Simulation summary

crystal, symmetry, system, functional, remark, result
BaTe, Fm-3m, on the lattice of EuTe, GGA-PBE, -, mean nearest-neighbor separation 3.259 Å; average nearest-neighbor distance at the 6-coordinate Ba site 3.259 Å
Mo₄Re, C2/m, "+1% biaxial strain in (001), no Poisson relaxation", GGA-PBEsol, -, mean nearest-neighbor separation 2.701 Å; shortest Mo–neighbor distance in the first coordination shell 2.691 Å; distance from molybdenum to the furthest atom in its first coordination sphere 2.750 Å
AIS, I-42d, in the unit cell of AgInSe₂, GGA-PBE, -, mean nearest-neighbor separation 2.626 Å; average nearest-neighbor distance at the 4-coordinate S site 2.661 Å
AgCuAl, Imm2, +3% axial strain along [001] at fixed cross-section, GGA-PBE, -, mean nearest-neighbor separation 2.642 Å; shortest Cu–neighbor distance in the first coordination shell 2.575 Å; distance from copper to the furthest atom in its first coordination sphere 3.298 Å
Fe₄GeSi₃, R3, "+2% biaxial strain in (0001), no Poisson relaxation", GGA-PBEsol, -, mean nearest-neighbor separation 2.312 Å; shortest Fe–neighbor distance in the first coordination shell 2.309 Å; distance from iron to the furthest atom in its first coordination sphere 2.805 Å
Ga₃PSb₂, Imm2, in the unit cell of Ga₃PAs₂, GGA-PBEsol, -, mean nearest-neighbor separation 2.335 Å; average nearest-neighbor distance at the 4-coordinate Sb site 2.501 Å
Au₂Ag₇Sn₃, Amm2, under +1.2% shear between [010] and [100], r²SCAN, -, mean nearest-neighbor separation 2.910 Å; shortest Sn–neighbor distance in the first coordination shell 3.040 Å; distance from tin to the furthest atom in its first coordination sphere 3.125 Å
Zr2S3Te, P3m1, on the lattice of Sn2S3Te, PBE+D3(BJ), -, mean nearest-neighbor separation 2.618 Å; average nearest-neighbor distance at the 6-coordinate Zr site 2.651 Å
BaSrIrO4, I4mm, +4.5% shear strain between [110] and [001], GGA-PBEsol, -, mean nearest-neighbor separation 2.152 Å; shortest Ba–neighbor distance in the first coordination shell 2.507 Å; distance from barium to the furthest atom in its first coordination sphere 2.879 Å
Mg₅Hg₃, P6₃/mcm, under +1.5% shear between [1-100] and [11-20], GGA-PBE, -, mean nearest-neighbor separation 2.860 Å; shortest Mg–neighbor distance in the first coordination shell 2.826 Å; distance from magnesium to the furthest atom in its first coordination sphere 3.746 Å
distrontium ruthenate, Fmmm, in the unit cell of Ca₂RuO₄, GGA-PBEsol, doubtful: the cell's symmetry or starting geometry may have kept it from a lower structure, mean nearest-neighbor separation 2.045 Å; average nearest-neighbor distance at the 7-coordinate Sr site 2.577 Å
PtSO, R3m, in the unit cell of NiSO, PBE+D3(BJ), -, mean nearest-neighbor separation 2.137 Å; average nearest-neighbor distance at the 6-coordinate Pt site 2.162 Å